Computed values

| crystal | space group | case | theory | remark | result |
|---|---|---|---|---|---|
| Nb$_4$CuSi | P4/mcc, no. 124 | - | DFT-PBEsol | - | density of states within about 0.4 eV of the Fermi level 0.872 states/eV per atom |
| Pd$_3$Cu$_3$Sn$_2$ | Pmm2, no. 25 | neutral antisite copper on the palladium sublattice (site 2 of 2), 32-atom cell | HSE12s | - | density of states within about 0.4 eV of the Fermi level 0.270 states/eV per atom |
| SrPd$_4$In | F-43m, no. 216 | copper on the palladium site, 1 in 16 | DFT-HSE06 | - | density of states within about 0.4 eV of the Fermi level 0.264 states/eV per atom |
| Sr$_2$MgAg | Fm-3m, no. 225 | lanthanum on the strontium site, 1 in 16 | HSEsol | - | density of states within about 0.4 eV of the Fermi level 0.703 states/eV per atom |
| WMoC | P-3m1, no. 164 | neutral tungsten vacancy defect, 24-atom cell | r²SCAN+SOC | - | density of states within about 0.4 eV of the Fermi level 0.472 states/eV per atom |
| SrY$_3$Pd$_4$ | Cm, no. 8 | - | optB88-vdW | - | density of states within about 0.4 eV of the Fermi level 0.637 states/eV per atom |
| Ti$_2$Pd$_3$Ag | P4mm, no. 99 | platinum on the silver site, 1 in 4 | DFT (LDA) | - | density of states within about 0.4 eV of the Fermi level 0.580 states/eV per atom |
| Sr$_2$Pt$_3$AuSi$_4$ | P-4m2, no. 115 | - | OFR2 | - | density of states within about 0.4 eV of the Fermi level 0.426 states/eV per atom |
| TaNb$_4$CN$_4$ | I4mm, no. 107 | - | r²SCAN+SOC | doubtful: the average over energy may be far from the value at the Fermi level itself, and can even change the other way | density of states within about 0.4 eV of the Fermi level 0.372 states/eV per atom |
| Pt2ZnGa2 | P-3m1 | - | r²SCAN+SOC | - | density of states within about 0.4 eV of the Fermi level 0.302 states/eV per atom |
| Sr$_2$Al$_3$Sn | R-3m, no. 166 | - | SCAN | - | density of states within about 0.4 eV of the Fermi level 0.401 states/eV per atom |
| SrCa$_8$Pd$_6$ | R-3, no. 148 | - | DFT-HSE06 | - | density of states within about 0.4 eV of the Fermi level 0.386 states/eV per atom |
| Sc$_3$Sb$_2$Te | C2/m, no. 12 | tin on the antimony site, 1 in 10 | DFT-HSE06 | - | density of states within about 0.4 eV of the Fermi level 0.281 states/eV per atom |
| SnSi$_3$CGe$_3$ | Pmm2, no. 25 | - | GFN1-xTB (tight binding) | - | density of states within about 0.4 eV of the Fermi level 0.144 states/eV per atom |
| CaPtAl4 | P21/m | - | DFT-PBEsol | - | density of states within about 0.4 eV of the Fermi level 0.319 states/eV per atom |
| SnAsTe$_3$ | P-1, no. 2 | bismuth on the tellurium site (4-fold site), 1 in 18 | DFT-HSE06 | doubtful: the cells may differ in a second way, such as a distortion that only some of them made, so their differences needn't come from the stated change | density of states within about 0.4 eV of the Fermi level 0.183 states/eV per atom |
| Co2ZrSi2 | I4/mmm | Sr substituting for Zr, 1 in 5 | vdW-DF2 | - | density of states within about 0.4 eV of the Fermi level 0.589 states/eV per atom |
| Ni$_3$Zn$_2$B | C2/m, no. 12 | - | DFT-PBEsol | - | density of states within about 0.4 eV of the Fermi level 0.405 states/eV per atom |
| Mo$_3$SnS$_7$Te | P3m1, no. 156 | antimony on the molybdenum site (site 1 of 3), 16.7% Sb | DFT-HSE06 | - | density of states within about 0.4 eV of the Fermi level 0.085 states/eV per atom |
| Pd2AgSn | P4/mmm | - | SG4 | - | density of states within about 0.4 eV of the Fermi level 0.457 states/eV per atom |
| CdSnS$_2$ | P4/mmm, no. 123 | neutral tin vacancy defect, 32-atom cell | HSE06+D3(BJ) | - | density of states within about 0.4 eV of the Fermi level 0.168 states/eV per atom |
| Ta4NbW5 | P4/mmm | Hf substituting for Nb, 1 in 4 | DFT-r2SCAN | - | density of states within about 0.4 eV of the Fermi level 0.771 states/eV per atom |
| Sr$_2$Mg$_4$SnGe$_3$ | P-4m2, no. 115 | - | DFT-r2SCAN | - | density of states within about 0.4 eV of the Fermi level 0.204 states/eV per atom |
| WRuNi2 | P4/mmm | neutral Ni-on-Ru antisite, 32-atom cell | DFT-HSE06 | - | density of states within about 0.4 eV of the Fermi level 0.588 states/eV per atom |
| PtZn$_2$Al | P6$_3$/mmc, no. 194 | - | DFT-r2SCAN | - | density of states within about 0.4 eV of the Fermi level 0.215 states/eV per atom |
| alpha-Sr$_2$VO$_4$ | I4/mmm, no. 139 | - | DFT-PBEsol | - | density of states within about 0.4 eV of the Fermi level 0.299 states/eV per atom; spin polarisation near the Fermi level 68.34 %; largest spin moment on one atom 0.713 μB |
| Ti$_2$MoCu | Fm-3m, no. 225 | neutral antisite molybdenum on the titanium sublattice, 32-atom cell | r²SCAN+D3(BJ) | - | density of states within about 0.4 eV of the Fermi level 0.791 states/eV per atom |
| Nb$_{13}$Pd$_3$ | Amm2, no. 38 | molybdenum on the niobium site (site 5 of 7), 1 in 26 | DFT-PBEsol | - | density of states within about 0.4 eV of the Fermi level 0.885 states/eV per atom |
| Ti$_2$V$_2$C$_3$N | R-3m, no. 166 | tin on the vanadium site, 1 in 8 | DFT-r2SCAN | - | density of states within about 0.4 eV of the Fermi level 0.425 states/eV per atom |
| Au$_8$Ga$_2$Sb | C2/m, no. 12 | - | HISS | - | density of states within about 0.4 eV of the Fermi level 0.233 states/eV per atom |
| HfZrSe$_3$Te | P-3m1, no. 164 | bromine on the selenium site (site 1 of 3), 1 in 18 | TM | - | density of states within about 0.4 eV of the Fermi level 0.293 states/eV per atom |
| MgAu5As | P4/mmm | - | HISS | - | density of states within about 0.4 eV of the Fermi level 0.317 states/eV per atom |